compound	symmetry	system	method	remark	γ_surf [J m-2]
monoclinic Ti2TaSi3	P2/m	(100) facet, 8.4 Å thick	r2SCAN	-	1.9
trigonal Al2GdSi2	P-3m1	(11-20) facet, 6.3 Å thick	SevenNet-l3i5 (machine-learned potential)	-	1.0
Ta2WO6	P42/mnm	(001) surface, 4.2 Å film	HSE06	doubtful: it includes the strain energy of another functional's geometry	2.1
orthorhombic RhLaCa2	Cmcm	(110) facet, 11.2 Å thick	r2SCAN+SOC	doubtful: it includes the strain energy of another functional's geometry	0.8
orthorhombic Sc5Si2Te2	Cmce	(001) facet, 10.8 Å thick	HSE06	doubtful: it includes the strain energy of another functional's geometry	1.1
monoclinic Zr5CaN6	C2/m	(010) facet, 4.9 Å thick	HISS	doubtful: it includes the strain energy of another functional's geometry	3.7
trigonal Ni2CoMo2Si4	P-3m1	(10-10) facet, 9.8 Å thick	LDA	doubtful: it includes the strain energy of another functional's geometry	1.9
tetragonal ordered Hf0.5Zr0.5Si	P4/mmm	(110) facet, 13.3 Å thick	optB88-vdW	doubtful: it includes the strain energy of another functional's geometry	1.2
MgPtCuIn	F-43m	(110) surface, 9.0 Å film	r2SCAN+SOC	-	0.9
Zn2SeTe	Cm	(010) surface, 10.4 Å film	MACE-MPA-0+D3(BJ) (machine-learned potential)	-	0.5
monoclinic Cd2BeMgTe4	Cm	(010) facet, 4.4 Å thick	PBEsol	-	0.2
HfCuSiAs	P4/nmm	(100) surface, 5.4 Å film	HSE06	doubtful: it includes the strain energy of another functional's geometry	2.0